Simulation summary

Al$_{5}$Si(10$\bar{1}$0) slab [P$\bar{6}$2m], 16.9 Å thick by HSE12s (remark: doubtful: it includes the strain energy of another functional's geometry) → surface energy per unit area 1.03 J/m^2
Mg$_{2}$Cd$_{2}$ZnTe$_{5}$ [I$\bar{4}$m2], neutral Te-site vacancy (next to 4 Cd), 50-atom cell, chemical potentials of the pure elements by mBEEF (remark: doubtful: it includes the strain energy of another functional's geometry) → energy of formation 2.80 eV
CdHgZn$_{2}$S$_{4}$ [I$\bar{4}$], neutral Hg-on-Cd antisite defect, 32-atom cell, chemical potentials of the pure elements by hybrid DFT (HSE06) (remark: doubtful: it includes the strain energy of another functional's geometry) → energy of formation 1.07 eV
Zr2Sn3S10 [P-3m1], In substituting for Sn (site 2 of 2), 1 in 9 by DFT (r2SCAN) (remark: doubtful: it includes the strain energy of another functional's geometry) → ΔE$_{sub}$ 0.78 eV
Y$_{2}$MnGa$_{8}$ [Cmmm], La at the Y position, substitution level 1/6 by DFT (PBEsol) → lattice parameter along the a axis 5.952 Å, b-axis length 5.963 Å, c-axis lattice parameter 11.16 Å, doped-site bond distance d$_{avg}$, averaged over the 12 nearest neighbours 3.032 Å, atomic volume change ΔΩ/Ω$_{0}$ 1.915 %
double perovskite Sr2AlTaO6 [Fm-3m] by mTASK → theoretical widest DOS gap near the Fermi level E$_{F}$ 4.921 eV, theoretical gap between the highest occupied and lowest unoccupied levels 4.921 eV
Si$_{7}$C [Cm], B at the C position (site 1 of 2), 25% B doping by DFT (r2SCAN) → D(E) averaged from about 0.4 eV below to about 0.4 eV above E$_{F}$ 0.101 states/eV per atom
Ta$_{8}$Ag$_{3}$Au [P1] by EAM (force field) (remark: doubtful: it relaxed to a cell whose proportions differ from the given one's by over 8%) → volume 18.3 Å3/atom
CaMn$_{4}$Al$_{8}$ [I4/mmm], Ni at the Mn position, 12.5% Ni doping by hybrid DFT (HSE06) → D(E) averaged from about 0.4 eV below to about 0.4 eV above E$_{F}$ 0.336 states/eV per atom, spin polarization around the Fermi energy -34.60 %, total spin moment m$_{s}$ of the cell 25.16 μ_B, maximum site-projected spin moment 3.905 μ_B
Y$_{2}$ScAg [P4/mmm], Cd at the Sc position, substitution level 1/8 by r2SCAN+SOC (remark: doubtful: it includes the strain energy of another functional's geometry) → ΔE$_{sub}$ -0.74 eV
NiAuIn$_{2}$(10$\bar{1}$0) slab [P$\bar{3}$m1], 3.6 Å thick by BEEF-vdW → D(E) averaged from about 0.2 eV below to about 0.2 eV above E$_{F}$ 0.560 states/eV per atom
In$_{2}$Ga$_{5}$Sb$_{7}$ [I$\bar{4}$m2], Al at the Ga position (site 2 of 3), substitution level 1/10 by SevenNet-l3i5 (machine-learned potential) → ΔE$_{sub}$ -0.10 eV
ZrRuIrAl [F$\bar{4}$3m] by SG4 → ΔE$_{f}$ -0.85 eV atom⁻¹
Y5GaAl4 [P4/mmm], (110) surface, 5.0 Å film by hybrid DFT (HSE06) → WF 3.11 eV
TiCo$_{2}$NiSi$_{2}$ [Pmn2$_{1}$], neutral Ni-on-Ti antisite defect, 24-atom simulation cell by hybrid DFT (HSE06) → D(E) averaged from about 0.4 eV below to about 0.4 eV above E$_{F}$ 0.394 states/eV per atom
Rb$_{2}$Se$_{5}$(010) slab [C2/m], 21.2 Å thick by HSE12 → CBM depth below vacuum 2.97 eV
CaSn$_{2}$Te$_{3}$(10$\bar{1}$0) slab [P$\bar{3}$m1], 11.6 Å thick by hybrid DFT (HSE06) → surface energy per unit area 0.37 J/m^2
Cd$_{3}$Zn$_{2}$S$_{5}$ [C2], P at the S position (site 2 of 3), 6.67% P doping by DFT (r2SCAN) → lattice parameter along the a axis 12.62 Å, b-axis length 5.661 Å, c-axis lattice parameter 8.939 Å, doped-site bond distance d$_{avg}$, averaged over the 4 nearest neighbours 2.411 Å, atomic volume change ΔΩ/Ω$_{0}$ 0.115 %
orthorhombic chromium monoboride(100) slab, 8.7 Å thick by optB86b-vdW → theoretical band gap E$_{g}$ 0.00 eV; vs experiment: bulk CrB (orthorhombic, Bf type, Cmcm): band gap = 0 eV (metallic, no gap)
SnGe$_{6}$STe$_{6}$ [Cm], neutral Te-site vacancy (site 5 of 6), 42-atom simulation cell by DFT (PBEsol) → total spin moment m$_{s}$ of the cell 0.084 μ_B, maximum site-projected spin moment 0.008 μ_B
Ga$_{2}$GeO [Fdd2] by DFT (PBEsol) → volume 17.0 Å3/atom
Ti$_{3}$HfCN$_{3}$ [Amm2], neutral N-site vacancy (next to 1 Hf and 5 Ti), 32-atom simulation cell by HSEsol → D(E) averaged from about 0.4 eV below to about 0.4 eV above E$_{F}$ 0.295 states/eV per atom
In$_{3}$Ga$_{5}$P$_{2}$As$_{6}$ [C2] by DFT (r2SCAN) → lattice parameter along the a axis 11.55 Å, b-axis length 11.55 Å, c-axis lattice parameter 8.178 Å
TiIrP(10$\bar{1}$0) slab [P$\bar{6}$2m], 10.7 Å thick by hybrid DFT (HSE06) → WF 4.06 eV
SnBiSe [P3m1], sheet, 2 layers by rVV10 → cleavage energy E$_{cl}$ 1.03 J/m^2
Ti$_{2}$TaMn [P4/mmm], Mo at the Ti position, substitution level 1/16 by r2SCAN+SOC (remark: doubtful: it includes the strain energy of another functional's geometry) → ΔE$_{sub}$ 0.11 eV
MgCd$_{2}$Se$_{3}$(110) slab [C2/m], 11.2 Å thick by DFT (LDA) → CBM depth below vacuum 4.51 eV
Ti$_{6}$CuTe$_{2}$(10$\bar{1}$0) slab [P$\bar{6}$2m], 6.1 Å thick by DFT (PBEsol) → theoretical band gap E$_{g}$ 0.00 eV
B20 cobalt monosilicide, Ag at the Si position, 6.25% Ag doping by DFT (LDA) (remark: doubtful: the moment doesn't fit the electron count, so bands are partly filled on this k-mesh) → total spin moment m$_{s}$ of the cell 1.724 μ_B, maximum site-projected spin moment 0.196 μ_B
CoPt$_{2}$Cu$_{4}$ [Immm] by MACE-MPA-0 (machine-learned potential) → lowest zone-centre optic mode frequency (negative when imaginary) 46.39 cm-1
Ti$_{4}$Rh$_{3}$ [R$\bar{3}$], neutral Rh-on-Ti antisite defect (next to 7 Rh and 1 Ti), 28-atom simulation cell by optB88-vdW → D(E) averaged from about 0.4 eV below to about 0.4 eV above E$_{F}$ 1.001 states/eV per atom
tristrontium dibismuthide(11$\bar{2}$0) slab [P$\bar{3}$m1], 11.2 Å thick by r2SCAN+SOC → CBM depth below vacuum 2.86 eV